{"formula": "PtZrSnSe₆", "sg": "P312", "case": "in the unit cell of HfZrSnSe₆", "xc": "r2SCAN", "calculated minimum direct energy gap [eV]": 0.987}
{"formula": "YRu3Si2", "sg": "P6/mmm", "xc": "r2SCAN", "volume [Å³/atom]": 16.0}